Simulation summary

RhLaAsO (#129), (100) slab, 4.1 Å film by MACE-MPA-0 (machine-learned potential) -> surface energy 0.84 J/m²
Ga2Al2In3P2As5 (#8) by LDA -> volume 23.7 Å³ per atom
Zn2In3AlO8 (R-3m) by HSE06 -> lattice constant a 6.207 Å, lattice constant c 14.98 Å
V3Ag2S6Te (#189), (10-10) slab, 9.4 Å film by LDA -> density of states within about 0.2 eV of the Fermi level 0.441 states/eV per atom
V2In2O7 (#12) by PET-OMat-S (machine-learned potential) -> shear modulus (Hill average) 36.84 GPa, Young's modulus (Hill average) 100.2 GPa, Poisson's ratio (Hill average) 0.360, longitudinal speed of sound in a polycrystal 5.934 km/s, transverse speed of sound in a polycrystal 2.775 km/s, elastic Debye temperature 386.0 K
Sn3Ga2Ti4Ge3 (#8) by MACE-MPA-0 (machine-learned potential) -> formation energy -0.31 eV per atom
Zn7S3Te2Se2 (Imm2) by r²SCAN -> mean distance from Se to its 4 nearest neighbours 2.452 Å
CsOsNO3 (Pnma), (010) surface, 3.6 Å film by r2SCAN+D3(BJ)-ATM -> electron affinity 3.49 eV
A15 Mo3Pt (Pm-3n) by PBEsol -> density of states within about 0.4 eV of the Fermi level 0.956 states/eV per atom
CuAu-type BiLi, Sn-for-Bi substitution (Sn_Bi), 1 in 16 by SCAN (remark: doubtful: it includes the strain energy of another functional's geometry) -> substitution energy 0.18 eV
Pd6Ca2Si (#166), Sn-for-Si substitution (Sn_Si), 1 in 4 by HSE06 -> substitution energy 1.53 eV
NiPtCo2Fe2 (#164), (11-20) slab, 8.1 Å film by HSE06 -> largest spin moment on one atom 3.438 μB
VSnS4 (P21/c), neutral V vacancy, 24-atom cell by PBEsol+DMFT -> largest lasting moment of a d shell in the paramagnet 1.628 μB, largest instantaneous moment of a d shell 2.289 μB
CuMgP (#186) by SCAN+rVV10 -> hole mass (harmonic mean over directions) 0.251 m_e
IrRuMnNb (#216), (110) slab, 8.7 Å film by r²SCAN -> calculated band gap 0.00 eV
RhNb, (001) surface slab, about 11 Å thick by HSE06 -> density of states within about 0.2 eV of the Fermi level 0.571 states/eV per atom
Pt2Nb, (110) surface slab, about 10 Å thick by PBEsol -> lattice constant a 4.778 Å, lattice constant b 8.381 Å, mean distance to the nearest neighbour 2.679 Å, height between the outermost atoms 7.033 Å
RhY6Te2 (#157), Cl-for-Te substitution (Cl_Te), 1 in 6 by r²SCAN (remark: doubtful: the cells may differ in a second way, such as a distortion that only some of them made, so their differences needn't come from the stated change) -> lattice constant a 8.511 Å, mean distance from the doped site to its 9 nearest neighbours 3.336 Å, change in volume per atom 0.530 %
RbTlZn2Sb2 (P-3m1), (11-20) surface, 9.0 Å film by PBEsol -> electron affinity 3.17 eV
SrRuGe3 (P63/mmc), (11-20) surface, 6.1 Å film by PET-OMat-S (machine-learned potential) -> surface energy 0.66 J/m²
InZn3AgS5 (#1), Te-for-S substitution (Te_S) (site 5 of 10), 1 in 20 by HSE06 -> calculated widest gap near the Fermi level 2.302 eV, calculated gap between filled and empty levels 2.302 eV
CoBiO3 (#62), (001) slab, 10.6 Å film by PBEsol (remark: doubtful: this method may have relaxed the cell to another structure than the given one) -> work function 4.71 eV
MnCuCs2Cl6 (#139) by r²SCAN -> volume 25.8 Å³ per atom
MgPt3 (Cmmm), neutral Mg-on-Pt antisite (next to 2 Mg and 10 Pt), 32-atom cell by optB88-vdW -> density of states within about 0.4 eV of the Fermi level 0.617 states/eV per atom